{"compound": "Zr3Rh2Ga4", "space_group": "P-6", "method": "r2SCAN meta-GGA", "Zr 4d orbital occupancy per atom": 2.9, "normalized first moment of the occupied Zr 4d projected density of states about EF [eV]": -2.29, "Rh 4d orbital occupancy per atom": 8.3, "normalized first moment of the occupied Rh 4d projected density of states about EF [eV]": -2.99, "Ga 4s orbital occupancy per atom": 1.1, "normalized first moment of the occupied Ga 4s projected density of states about EF [eV]": -7.01}
{"compound": "hexagonal Cr2Rb3Br9", "space_group": "P6_3/mmc", "method": "r2SCAN+U+rVV10", "Rb 4p orbital occupancy per atom": 6.0, "occupied Rb 4p band center relative to the valence band maximum [eV]": -9.42, "Cr 3d orbital occupancy per atom": 4.6, "occupied Cr 3d band center relative to the valence band maximum [eV]": -2.19, "Br 4p orbital occupancy per atom": 5.5, "occupied Br 4p band center relative to the valence band maximum [eV]": -1.70}
{"compound": "monoclinic CuF2·2H2O", "space_group": "C2/m", "method": "r2SCAN+U+rVV10", "Cu 3d orbital occupancy per atom": 9.1, "occupied Cu 3d band center relative to the valence band maximum [eV]": -2.49, "O 2p orbital occupancy per atom": 5.1, "occupied O 2p band center relative to the valence band maximum [eV]": -3.66, "H 1s orbital occupancy per atom": 0.3, "occupied H 1s band center relative to the valence band maximum [eV]": -6.76}
{"compound": "Sr2MnV2O8(OH)", "space_group": "P21", "method": "r2SCAN+U", "H 1s orbital occupancy per atom": 0.3, "occupied H 1s band center relative to the valence band maximum [eV]": -7.22}
{"compound": "Ca3Co(CN)3", "space_group": "P63/m", "method": "r2SCAN meta-GGA", "Co 3d orbital occupancy per atom": 7.9, "occupied Co 3d band center relative to the valence band maximum [eV]": -1.99, "C 2p orbital occupancy per atom": 2.9, "occupied C 2p band center relative to the valence band maximum [eV]": -5.53, "N 2p orbital occupancy per atom": 4.1, "occupied N 2p band center relative to the valence band maximum [eV]": -5.11}
{"compound": "monoclinic InNb2Ta3", "space_group": "C2/m", "method": "r2SCAN meta-GGA", "In 5p orbital occupancy per atom": 2.4, "normalized first moment of the occupied In 5p projected density of states about EF [eV]": -2.81}
{"compound": "orthorhombic HgCuTeCl", "space_group": "Pbam", "method": "r2SCAN+rVV10", "Cu 3d orbital occupancy per atom": 9.8, "occupied Cu 3d band center relative to the valence band maximum [eV]": -1.98, "Hg 5d orbital occupancy per atom": 9.9, "occupied Hg 5d band center relative to the valence band maximum [eV]": -7.17, "Te 5s orbital occupancy per atom": 1.8, "occupied Te 5s band center relative to the valence band maximum [eV]": -12.03}
{"compound": "monoclinic CdSbP", "space_group": "C2", "method": "r2SCAN+rVV10", "Cd 4d orbital occupancy per atom": 10, "occupied Cd 4d band center relative to the valence band maximum [eV]": -8.82, "Sb 5s orbital occupancy per atom": 1.8, "occupied Sb 5s band center relative to the valence band maximum [eV]": -8.85, "Sb 5p orbital occupancy per atom": 3.6, "occupied Sb 5p band center relative to the valence band maximum [eV]": -2.62}
{"compound": "cubic SnSc3C", "space_group": "Pm-3m", "method": "r2SCAN meta-GGA", "Sc 3d orbital occupancy per atom": 1.8, "normalized first moment of the occupied Sc 3d projected density of states about EF [eV]": -2.48, "Sn 5s orbital occupancy per atom": 1.4, "normalized first moment of the occupied Sn 5s projected density of states about EF [eV]": -8.17, "Sn 5p orbital occupancy per atom": 3.4, "normalized first moment of the occupied Sn 5p projected density of states about EF [eV]": -2.81}
{"compound": "Zr4ZnC2", "space_group": "Cmcm", "method": "r2SCAN meta-GGA", "Zr 4d orbital occupancy per atom": 3.0, "normalized first moment of the occupied Zr 4d projected density of states about EF [eV]": -2.05, "Zn 3d orbital occupancy per atom": 9.9, "normalized first moment of the occupied Zn 3d projected density of states about EF [eV]": -7.17, "C 2p orbital occupancy per atom": 3.3, "normalized first moment of the occupied C 2p projected density of states about EF [eV]": -2.81}
{"compound": "orthorhombic MoW6Nb", "space_group": "Cmmm", "method": "r2SCAN meta-GGA", "Nb 4d orbital occupancy per atom": 4.3, "normalized first moment of the occupied Nb 4d projected density of states about EF [eV]": -2.78, "W 5d orbital occupancy per atom": 4.9, "normalized first moment of the occupied W 5d projected density of states about EF [eV]": -2.95, "Mo 4d orbital occupancy per atom": 5.2, "normalized first moment of the occupied Mo 4d projected density of states about EF [eV]": -3.01}
{"compound": "Ba2Au3Zn4Ga", "space_group": "P-4m2", "method": "r2SCAN meta-GGA", "Ba 5p orbital occupancy per atom": 6.0, "normalized first moment of the occupied Ba 5p projected density of states about EF [eV]": -13.75, "Au 5d orbital occupancy per atom": 9.8, "normalized first moment of the occupied Au 5d projected density of states about EF [eV]": -4.80, "Zn 3d orbital occupancy per atom": 10, "normalized first moment of the occupied Zn 3d projected density of states about EF [eV]": -7.51}
{"compound": "orthorhombic PtSrBa2", "space_group": "Cmmm", "method": "r2SCAN+rVV10", "Ba 5p orbital occupancy per atom": 6.0, "normalized first moment of the occupied Ba 5p projected density of states about EF [eV]": -14.40, "Pt 5d orbital occupancy per atom": 9.5, "normalized first moment of the occupied Pt 5d projected density of states about EF [eV]": -3.15}
{"compound": "triclinic C6H12O12·2H2O", "space_group": "P-1", "method": "r2SCAN+rVV10", "C 2p orbital occupancy per atom": 2.0, "occupied C 2p band center relative to the valence band maximum [eV]": -6.43, "H 1s orbital occupancy per atom": 0.4, "occupied H 1s band center relative to the valence band maximum [eV]": -7.40, "O 2p orbital occupancy per atom": 4.8, "occupied O 2p band center relative to the valence band maximum [eV]": -4.16}
{"compound": "BaCuPaSe4", "space_group": "P21/m", "method": "r2SCAN+rVV10", "Ba 5p orbital occupancy per atom": 6.0, "occupied Ba 5p band center relative to the valence band maximum [eV]": -13.57, "Cu 3d orbital occupancy per atom": 9.6, "occupied Cu 3d band center relative to the valence band maximum [eV]": -2.63, "Pa 6d orbital occupancy per atom": 2.7, "Pa 5f orbital occupancy per atom": 1.7}
{"compound": "monoclinic Fe2SbS3", "space_group": "Pm", "method": "r2SCAN meta-GGA", "Fe 3d orbital occupancy per atom": 6.8, "normalized first moment of the occupied Fe 3d projected density of states about EF [eV]": -2.32, "Sb 5s orbital occupancy per atom": 1.7, "normalized first moment of the occupied Sb 5s projected density of states about EF [eV]": -9.80, "Sb 5p orbital occupancy per atom": 3.0, "normalized first moment of the occupied Sb 5p projected density of states about EF [eV]": -4.20}